Computed values

According to PBE0-D3(BJ)//ωB97X-D3(BJ), cleavage of the SiFI–H bond in gas-phase SiHFI (remark: not checked against measurements) has a bond dissociation energy at 0 K of 2.01 eV.
According to transition-state theory on r2SCAN+rVV10, the reaction [S]* + HfI4 → I* + [S]HfI3* at a full inhibitor layer of butanethiol (bound by BuSH → C4H9* + S* + ½ H2; 2.7 per nm²) on clean W(110) (1.48 nm² periodic slab, gas held at 10 Pa) (remark: not checked against measurements; the product can fall back, so it assumes a further step that takes 1 s; with estimated vibrations) has a common logarithm of the net per-site reaction rate in s⁻¹ at 150 °C, competition from other reactions ignored of -5.8, a common logarithm of the net per-site reaction rate in s⁻¹ at 250 °C, competition from other reactions ignored of -7.4 and a common logarithm of the net per-site reaction rate in s⁻¹ at 350 °C, competition from other reactions ignored of -8.5.